We ran PET-OMAD-S (machine-learned potential) on SnSi2C3 in Cmc21 and found that its lowest ω_opt(Γ) (< 0 if imaginary) is 133.0 cm^-1.
We ran PBE+D4 on wurtzite AlN in P63mc (+1.2% biaxial strain in the (0001) plane) and found that its lowest ω_opt(Γ) (< 0 if imaginary) is 242.6 cm^-1 and its average ε∞ is 4.527. Experiment gives unstrained AlN (P63mc) an electronic permittivity of 4.6.
We ran PET-MAD-S 1.6 (machine-learned potential) on ordered ZnS0.5Te0.5 in P3m1 and found that its lowest ω_opt(Γ) (< 0 if imaginary) is 57.42 cm^-1.
When a sheet of Hf3S5Te (+1.5% biaxial strain in its plane) is calculated with DFT-PBE, the lowest ω_opt(Γ) (< 0 if imaginary) is 51.71 cm^-1.
When MgPb2S2Se in Imm2 is calculated with DFT-PBE (remark: doubtful), the lowest ω_opt(Γ) (< 0 if imaginary) is -240.0 cm^-1.
We ran DFT (LDA) on ordered K0.5Na0.5H in P4/mmm (sheared by +3% between the [110] and [001] axes) and found that its lowest ω_opt(Γ) (< 0 if imaginary) is -39.95 cm^-1, its average ε∞ is 3.240 and its n∞ (orientational average) is 1.800.
We ran CHGNet 0.3.0 (machine-learned potential) on CuAu-ordered InGaSb2 in P-4m2 (+1% biaxial strain in the (001) plane, other dimensions held) and found that its lowest ω_opt(Γ) (< 0 if imaginary) is 37.52 cm^-1.
We ran PBE+U on TiSiO4 in F-43m (started as F-43m) and found that its lowest ω_opt(Γ) (< 0 if imaginary) is -47.95 cm^-1.
We ran PET-OMat-S (machine-learned potential) on CrMo5Ti2N8 in P3m1 and found that its lowest ω_opt(Γ) (< 0 if imaginary) is 67.38 cm^-1.
When CsO in Immm (-1% (100) biaxial strain) is calculated with DFT-PBEsol, the lowest ω_opt(Γ) (< 0 if imaginary) is 70.55 cm^-1, the average ε∞ is 3.312 and the n∞ (orientational average) is 1.820.
When CdZn3O4 in P3m1 is calculated with DFT (r2SCAN), the lowest ω_opt(Γ) (< 0 if imaginary) is 43.62 cm^-1.
We ran MACE-MPA-0 (machine-learned potential) on GaAs (+1.5% (001) biaxial strain) and found that its lowest ω_opt(Γ) (< 0 if imaginary) is 241.2 cm^-1.
When ordered W0.5Mo0.5 in Cmme (-2% (010) biaxial strain) is calculated with EAM (force field), the lowest ω_opt(Γ) (< 0 if imaginary) is 103.3 cm^-1.
When ordered Mg0.5Cd0.25Zn0.25O in P4mm (+1.6% [110] uniaxial strain, lateral dimensions fixed) is calculated with DFT-PBEsol, the lowest ω_opt(Γ) (< 0 if imaginary) is 81.70 cm^-1.
We ran DFT-PBEsol on ScYN2 in P4/mmm and found that its lowest ω_opt(Γ) (< 0 if imaginary) is -129.8 cm^-1.
We ran MACE-MPA-0 (machine-learned potential) on PdVPt2Ge2Si2 in Pm and found that its lowest ω_opt(Γ) (< 0 if imaginary) is 60.94 cm^-1.
When hexagonal La2O2S in P-3m1 (+1.5% biaxial strain in the (0001) plane, other dimensions held) is calculated with MACE-MPA-0 (machine-learned potential), the lowest ω_opt(Γ) (< 0 if imaginary) is 82.72 cm^-1.
When ScIn3O6 in R3 is calculated with SevenNet-0 (machine-learned potential), the lowest ω_opt(Γ) (< 0 if imaginary) is 122.1 cm^-1.
We ran SevenNet-0 (machine-learned potential) on ordered Ba2Hf0.5Zr0.5NbO6 in P4/mmm and found that its lowest ω_opt(Γ) (< 0 if imaginary) is 68.61 cm^-1.
When ReTiPb2O6 in Fm-3m is calculated with MACE-MPA-0 (machine-learned potential), the lowest ω_opt(Γ) (< 0 if imaginary) is -93.66 cm^-1.
We ran rev-vdW-DF2 on InBr in Cmcm and found that its lowest ω_opt(Γ) (< 0 if imaginary) is 23.13 cm^-1.
When Ta4Ge3C in Pm is calculated with PET-OMAD-S (machine-learned potential), the lowest ω_opt(Γ) (< 0 if imaginary) is -141.1 cm^-1.
When tetragonal TiBaO3 in P4mm is calculated with MACE-MPA-0+D3(BJ) (machine-learned potential), the lowest ω_opt(Γ) (< 0 if imaginary) is -141.2 cm^-1.
We ran PET-MAD-S 1.6+D3(BJ) (machine-learned potential) on Al3AsSb2 in P3m1 (+1.5% (11-20) biaxial strain) and found that its lowest ω_opt(Γ) (< 0 if imaginary) is 48.90 cm^-1.
We ran DFT (r2SCAN) on cubic Laves phase Al2Y and found that its lowest ω_opt(Γ) (< 0 if imaginary) is 164.2 cm^-1.
When InMg14Sb in P-6m2 is calculated with MACE-MPA-0 (machine-learned potential), the lowest ω_opt(Γ) (< 0 if imaginary) is 50.44 cm^-1.
We ran revPBE on dhcp Al (+3% (0001) biaxial strain) and found that its lowest ω_opt(Γ) (< 0 if imaginary) is 86.99 cm^-1.
When a nanosheet of GeSe (ε_biax = +2.25% in plane) is calculated with DFT (LDA), the lowest ω_opt(Γ) (< 0 if imaginary) is 21.27 cm^-1.
We ran DFT-PBEsol on Hg2AgAu in Fm-3m and found that its lowest ω_opt(Γ) (< 0 if imaginary) is 79.16 cm^-1.
When In8O8STe3 in P4/mmm is calculated with DFT-PBEsol, the lowest ω_opt(Γ) (< 0 if imaginary) is -115.8 cm^-1.
When ordered Sn0.5Ge0.5O2 in Cmmm (under uniaxial strain of +0.8% in the [100] direction) is calculated with DFT-PBE, the lowest ω_opt(Γ) (< 0 if imaginary) is 123.1 cm^-1.
We ran EAM (force field) on PdAg3 in I4/mmm (+1.5% uniaxial strain along [001]) and found that its lowest ω_opt(Γ) (< 0 if imaginary) is 113.5 cm^-1.